DFT results

strontium orthotellurate (Sr₃TeO₆) (P2₁/c), at a temperature of 600 K by r²SCAN -> median free path ℓ of the phonons that carry heat 8.5 nm, median speed of heat-carrying phonons 2.9 km s⁻¹, median τ_ph (heat carriers) 2.7 ps